compound, system, theory, net magnetization [μB/atom]
B2 NiMn, at 8 GPa, PBEsol, 2.1
NiBr2, sheet, WC, 0.7